Computed values

Compound  Symmetry  Functional  Result
NaRhSeS  R3m  DFT (r2SCAN)  electron density-of-states effective mass 1.2 m₀; effective density of states in the conduction band at 300 K 3.3e+19 cm^-3; gap to the next-higher conduction band 1.34 eV; hole mass 1.6 m₀; hole density-of-states effective mass 6.4 m₀; valence band effective density of states N_v at 300 K 4.1e+20 cm^-3
PbCrO(BO3)  Pnma  r2SCAN+U  electron density-of-states effective mass 2.7 m₀; effective density of states in the conduction band at 300 K 1.1e+20 cm^-3; energy separation to the next conduction band of the same spin 0.42 eV; hole mass 3.0 m₀; hole density-of-states effective mass 3.0 m₀; valence band effective density of states N_v at 300 K 1.3e+20 cm^-3
NaAgNpS₃  P2₁/m  DFT (r2SCAN)  electron density-of-states effective mass 13 m₀; effective density of states in the conduction band at 300 K 1.2e+21 cm^-3; energy separation to the next conduction band of the same spin 0.00 eV; hole mass 3.0 m₀; hole density-of-states effective mass 6.6 m₀; valence band effective density of states N_v at 300 K 4.3e+20 cm^-3
Cs₆K₃GaSb₄  P6₃/mmc  r2SCAN+rVV10  electron density-of-states effective mass 0.99 m₀; effective density of states in the conduction band at 300 K 2.5e+19 cm^-3; gap to the next-higher conduction band 0.00 eV; hole mass 1.7 m₀; hole density-of-states effective mass 1.5 m₀; valence band effective density of states N_v at 300 K 4.7e+19 cm^-3
VOF  C2  r2SCAN+U  electron density-of-states effective mass 6.0 m₀; effective density of states in the conduction band at 300 K 3.7e+20 cm^-3; energy separation to the next conduction band of the same spin 0.00 eV; exchange splitting between the conduction band minima of the two spin channels 1.43 eV; hole mass 13 m₀; hole density-of-states effective mass 6.9 m₀
Cs₃SnTe₃  C2/c  r2SCAN+rVV10  electron density-of-states effective mass 1.3 m₀; effective density of states in the conduction band at 300 K 3.9e+19 cm^-3; gap to the next-higher conduction band 0.00 eV; hole mass 1.7 m₀; hole density-of-states effective mass 2.4 m₀; valence band effective density of states N_v at 300 K 9.1e+19 cm^-3
Ca₃BiP  P4/mbm  r2SCAN+rVV10  electron density-of-states effective mass 0.23 m₀; effective density of states in the conduction band at 300 K 2.8e+18 cm^-3; gap to the next-higher conduction band 0.24 eV; hole mass 0.28 m₀; hole density-of-states effective mass 0.44 m₀; valence band effective density of states N_v at 300 K 7.4e+18 cm^-3
GaAl₂N₃  Cm  DFT (r2SCAN)  electron density-of-states effective mass 0.28 m₀; effective density of states in the conduction band at 300 K 3.6e+18 cm^-3; gap to the next-higher conduction band 1.73 eV; hole mass 2.0 m₀; hole density-of-states effective mass 3.0 m₀; valence band effective density of states N_v at 300 K 1.3e+20 cm^-3
NaCeO₂  I4₁/amd  r2SCAN+U  electron density-of-states effective mass 0.47 m₀; effective density of states in the conduction band at 300 K 8.2e+18 cm^-3; energy separation to the next conduction band of the same spin 0.55 eV; hole density-of-states effective mass 49 m₀; valence band effective density of states N_v at 300 K 8.6e+21 cm^-3; energy offset ΔE to the next same-spin valence band 2.95 eV
Sr₄N₂Se  Cmcm  DFT (r2SCAN)  electron density-of-states effective mass 0.32 m₀; effective density of states in the conduction band at 300 K 4.5e+18 cm^-3; gap to the next-higher conduction band 0.54 eV; hole mass 1.4 m₀; hole density-of-states effective mass 1.7 m₀; valence band effective density of states N_v at 300 K 5.4e+19 cm^-3
CaAl4S7  Pmn21  DFT (r2SCAN)  electron density-of-states effective mass 0.93 m₀; effective density of states in the conduction band at 300 K 2.3e+19 cm^-3; gap to the next-higher conduction band 0.22 eV; hole mass 3.2 m₀; hole density-of-states effective mass 9.0 m₀; valence band effective density of states N_v at 300 K 6.8e+20 cm^-3
Sr₂YPaAs₄  P2/m  r2SCAN+rVV10  electron density-of-states effective mass 0.57 m₀; effective density of states in the conduction band at 300 K 1.1e+19 cm^-3; gap to the next-higher conduction band 0.02 eV; hole mass 0.49 m₀; hole density-of-states effective mass 0.77 m₀; valence band effective density of states N_v at 300 K 1.7e+19 cm^-3